Calculated properties

thermal ALD cycle Ir(CH2CHCH2)3/purge/O2/purge/NH3/purge for Ir growth on Ir(111), doses: 10 Pa for 2 s then 100 Pa for 10 s then 100 Pa for 10 s, with 5 s purges by a mean-field microkinetic model on rev-vdW-DF2 (worse than guessing on published processes) (remark: this model missed its lab check; the precursor already loosens a ligand as it lands; the model has no sink for the precursor's carbon, so any that stays limits growth; etching; that may be false, as this functional puts deposition too far uphill; the outcome rests on a by-product's vapour pressure, which is very unsure; etching may be this functional's error) -> net growth per cycle (GPC) of Ir at 400 °C -5.1 atoms/nm²
clean Si(001)-(2×1) under +1.5% biaxial strain, reaction SiH2Cl2(g) → SiHCl2* + H* (dissociative adsorption) at the two atoms of one dimer (bare Si and bare Si), lateral cell area of 2.44 nm² by RPBE//r2SCAN+rVV10 (remark: not checked against measurements) -> adsorption energy prior to reaction, negative for binding 0.11 eV, reaction energy relative to the separated reactants -1.69 eV
reaction Al(acac)(CH3)* → Al(acac)* + CH3* on Al/Ir-terminated IrAl(110), acac: acetylacetonate by harmonic transition-state theory on rev-vdW-DF2 (remark: this method missed its lab check on barriers) -> log10 of the rate constant of the forward reaction in s⁻¹ at 200 °C 5.5, log10 of the rate constant of the forward reaction in s⁻¹ at 300 °C 7.2, log10 of the rate constant of the forward reaction in s⁻¹ at 400 °C 8.4, log10 of the site-normalized backward rate constant in s⁻¹ at unit coverages, 300 °C 6.7
wurtzite-structure Al0.67Sc0.33N with 12.5% cation-site occupancy by silicon and 4.17% charge-compensating metal-site vacancies, 0 GPa, Al24Sc16Si6N48 quasirandom supercell, single configuration by r2SCAN+rVV10 -> average Z*_Born(N) for directions perpendicular to c -2.75 e, mean Born effective charge of nitrogen parallel to the c axis -2.90 e